Simulation summary

- AlZnCo in F-43m: rSCAN enthalpy of formation 0.1 eV/atom
- TaWSe2Te2 in P3m1, under an applied pressure of 8 GPa: MS2 density of electronic states g(E) within roughly 0.2 eV on either side of the Fermi level 0.602 states/eV per atom
- alpha-MgCl2 in R-3m: PBE+D3(BJ) C33 23.85 GPa, C44 5.32 GPa, ν (Hill average) 0.259
- AlLuO3 in R3m: HSE06 calculated E_g^dir 5.602 eV
- Cr5Li7O12 in C2/m: r2SCAN magnetic moment per atom 0.5 μB/atom
- Cd5ZnS6 in P3m1, +1% biaxial strain in the (0001) plane, other dimensions held: Stillinger-Weber (force field) ΔE vs. the undeformed cell 2.455 meV atom⁻¹, mean in-plane stress σ_∥ (positive = tensile) 1.610 GPa
- Si3CSn2 in P3m1, under an applied pressure of 4 GPa: PBEsol dilatation ΔV/V -6.183 %
- YBiV2O8 in I-4: PBEsol orientationally averaged effective hole mass (harmonic average) 1.470 m_e
- Cs4As3Cl3 in Cm, +1% biaxial strain in the (001) plane: PBEsol calculated energy band gap 0.5 eV
- Ge2Ga2S5 in P-3m1: rev-vdW-DF2 mean atomic volume 19 Å3/atom
- CoFe7 in Cmmm: MACE-MPA-0 (machine-learned potential) enthalpy of formation 0.0 eV/atom
- Ge2SbGaTe5 in P3m1, -1.6% biaxial strain parallel to (0001): rev-vdW-DF2 a-axis length 4.128 Å, unit-cell edge length c 17.06 Å, crystal density 6.430 g cm⁻³, average nearest-neighbor distance 2.911 Å, shortest Te nearest-neighbour distance 2.761 Å, maximum first-shell bond length around tellurium 3.170 Å
- Ga6Co6Mg in P6/mmm: PET-OMat-S (machine-learned potential) bulk elastic modulus 122 GPa
- ordered Mg0.375Zn0.625O in Pm, uniaxial strain ε = +2% along [001]: r2SCAN orientationally averaged effective hole mass (harmonic average) 0.948 m_e, ΔE vs. the undeformed cell 1.824 meV atom⁻¹, axial stress under uniaxial loading (tensile positive) 2.470 GPa
- ordered Ge0.25Si0.75O2 in C2, under an applied pressure of 8 GPa: rigid-ion Morse (force field) min. optical phonon freq. at Γ (imag. as negative) 98.54 cm-1
- Zr3CN2 in P-3m1, +2% biaxial strain in the (0001) plane, other dimensions held: SevenNet-0 (machine-learned potential) ΔE vs. the undeformed cell 16.00 meV atom⁻¹, mean in-plane stress σ_∥ (positive = tensile) 9.730 GPa